compound  system  method  remark  smallest Gd bond length, most stable domain-wall configuration [angstrom]  QTAIM (Bader) net charge of Gd at its lowest-energy position at the domain wall [e]  shortest bond length of Gd in the energetically favored domain [angstrom]  QTAIM (Bader) net charge of Gd in its favored domain [e]
Gd substituting for Hf paired with an O vacancy at the 180° domain wall on (010) in polar orthorhombic (Pca2₁) Hf0.5Zr0.5O2  with the tetragonal pattern reversed and the polar layers in register, which is locally Pbca, cations ordered in planes that alternate along c, charge +1, defect at (0, 0, 0) and (0.25, -0.25, -0.25) of the non-polar parent's cell, 3-fold O site, one defect per 53 Å² of wall  r²SCAN+rVV10  the defect changes its form as the wall passes  2.27  2.23  2.27  2.23